{"formula": "V_O near the interface of orthorhombic HfO₂ with its (100) face on amorphous SiO₂", "case": "d = 4.6 Å from interface 2 into a-SiO₂, local coordination 2 × Si", "xc": "HSE06", "remark": "one site in one model; a metastable level; not converged with the cell's size; this method missed its lab check", "transition level above valence band of orthorhombic HfO2 (+2/+1) [eV]": 3.65, "transition level below conduction band of orthorhombic HfO2 (+2/+1) [eV]": 2.38, "transition level above valence band of amorphous SiO2 (+2/+1) [eV]": 4.14, "transition level below conduction band of amorphous SiO2 (+2/+1) [eV]": 3.33}
{"formula": "Ga-Zn-O in the amorphous phase (Ga:Zn at. ratio 1:2)", "case": "Zn atom (neighbours O at 1.91, 1.98 and 2.08 Å; H at 1.63 Å; nearest metal Zn at 2.73 Å; 1.63 Å from the defect) at interstitial H (charge -1; as H on metal; nearest metals Zn at 1.6 Å, Zn at 1.7 Å, Zn at 2.0 Å, Zn at 2.7 Å and Zn at 3.4 Å)", "xc": "HSE06 ΔSCF on r2SCAN geometries", "remark": "not checked against measurements; a learned potential made the glass; usually not the lowest form at this charge; without the cell's charged background, about 0.2 eV higher per unit of positive charge", "core-level Zn 2p binding-energy shift (relative to its element's mean in the defect-free film) [eV]": -0.04}